Computed values

* CSe2 (space group Cmce): HSE06 computed energy band gap 2.6 eV
* LuNb2Al4 (space group I4/mmm): LDA computed energy band gap 0.0 eV
* monoclinic Y3AsS (space group P21/m), on the lattice of Sc3AsS: OFR2 computed energy band gap 0.0 eV
* SrO2 (space group I4/mmm), at 9 GPa: HSE06 computed energy band gap 4.5 eV